Computed values

## ScSe2Y in P63/mmc
r²SCAN results
mass per unit volume: 5.37 g/cm3
E_compound − E_competing phases: 39 meV per atom
cohesive energy (E_coh): 5.18 eV atom⁻¹
N(EF): 0.47 per eV per atom

## Ba2Pb in I4/mmm
r2SCAN+rVV10 results
mass per unit volume: 5.96 g/cm3
E_compound − E_competing phases: 153 meV per atom
cohesive energy (E_coh): 3.11 eV atom⁻¹
N(EF): 0.75 per eV per atom

## B2Rh2Ta in P31
GGA-PBEsol results
mass per unit volume: 12.22 g/cm3
N(EF): 0.41 per eV per atom

## B4FeLu in Cmmm
r²SCAN results
mass per unit volume: 8.30 g/cm3
E_compound − E_competing phases: -46 meV per atom
cohesive energy (E_coh): 6.24 eV atom⁻¹
N(EF): 0.20 per eV per atom

## CdSb4Zn in F222
r2SCAN+rVV10 results
mass per unit volume: 6.29 g/cm3
E_compound − E_competing phases: 45 meV per atom
cohesive energy (E_coh): 2.38 eV atom⁻¹

## Li2ZnMo2N4 in R-3m
GGA-PBEsol results
mass per unit volume: 6.61 g/cm3

## ScZr2O5Br in P21/m
r2SCAN+D4 results
mass per unit volume: 5.03 g/cm3
E_compound − E_competing phases: 26 meV per atom

## ferroelectric LiTaO3 in R3c
r2SCAN+rVV10 results
mass per unit volume: 7.53 g/cm3
E_compound − E_competing phases: -38 meV per atom
cohesive energy (E_coh): 6.68 eV atom⁻¹
experiment: density = 7.46 g/cm³ (trigonal (3m), single crystal)